Computed values

## In3GaAsPSb2 (Cm), -1% biaxial strain in the (001) plane
r²SCAN results
lowest optical phonon at the zone centre (negative if imaginary): 37.22 cm⁻¹

## rhombohedral potassium sodium iodide (KNa4I5) (R-3m, no. 166)
LDA results
volume: 33 Å³ per atom

## rhombohedral PdAl intermetallic (R-3m, no. 166)
PBEsol results
density of states within about 0.4 eV of the Fermi level: 0.321 states/eV per atom
highest zone-centre vibration of the computed cell: 280.2 cm⁻¹

## monoclinic CdLi2SiSe3Te (Cm, no. 8)
PET-OMat-S (machine-learned potential) results
shear modulus (Hill average): 14.94 GPa
Young's modulus (Hill average): 38.82 GPa
Poisson's ratio (Hill average): 0.299
longitudinal speed of sound in a polycrystal: 3.550 km/s
transverse speed of sound in a polycrystal: 1.901 km/s
elastic Debye temperature: 213.2 K

## trigonal NaGeO6I (P312, no. 149)
WC results
lowest optical phonon at the zone centre (negative if imaginary): 150.4 cm⁻¹

## cubic Laves phase Cr2Ta, under biaxial strain of +2.25% in the (111) plane
GAM results
density of states within about 0.2 eV of the Fermi level: 1.007 states/eV per atom
energy relative to the unstrained cell: 16.23 meV/atom
mean in-plane stress, positive in tension: 8.928 GPa

## tetragonal Zn4SeTe3 (P4/mmm, no. 123)
SevenNet-0 (machine-learned potential) results
lowest optical phonon at the zone centre (negative if imaginary): -104.7 cm⁻¹

## rhombohedral Mg4SSe3 (R3m, no. 160)
PET-MAD-S 1.6 (machine-learned potential) results
mean lattice thermal conductivity at 300 K: 16.17 W/(m K)
lattice thermal conductivity across the c axis at 300 K: 18.80 W/(m K)
mean lattice thermal conductivity at 300 K with a single isotope of each element: 17.43 W/(m K)

## trigonal rhodium silver antimonide (Rh3Ag2Sb) (P-3m1, no. 164), under biaxial strain of +1.2% in the (0001) plane
HSE06 results
calculated band gap: 0.0 eV

## tetragonal Sn4PbSeTe4 (I4mm, no. 107)
LDA results
volume: 30 Å³ per atom

## monoclinic osmium ruthenium iron phosphide (OsRuFe2P8) (C2/m, no. 12)
SevenNet-0 (machine-learned potential) results
volume: 14 Å³ per atom

## monoclinic platinum palladium selenide (PtPdSe4) (C2/m, no. 12)
HISS results
calculated band gap: 0.0 eV

## trigonal MoSi5Ge6 (P3m1, no. 156)
HISS results
calculated band gap: 0.0 eV

## MgRuO4 (Pnc2), +1.6% biaxial strain in the (001) plane
SCAN results
density of states within about 0.4 eV of the Fermi level: 0.621 states/eV per atom

## FeCo2Pt (P4/mmm)
PBEsol+DMFT results
largest lasting moment of a d shell in the paramagnet: 2.469 μB
largest instantaneous moment of a d shell: 2.742 μB

## trigonal calcium strontium arsenide (CaSr5As4) (P-3m1, no. 164)
LAK results
remark: doubtful: it includes the strain energy of another functional's geometry
energy of formation: -1.2 eV per atom